{"formula": "interstitial hydrogen near the 4H-SiC(1-100)/SiO2 interface", "case": "d = 1.8 Å from interface 2 into a-SiO2, bonding: 1 O (q = +1), 1 O (q = -1)", "xc": "r²SCAN", "remark": "one site in one model; involves a charge that breaks a bond of the interface's own; the H stays a proton, with its electrons on the stack's own atoms; the same calculation in HSE06 missed its lab check", "transition level above valence band of 4H-SiC (+1/0) [eV]": 0.33, "transition level above valence band of 4H-SiC (0/-1) [eV]": 1.13}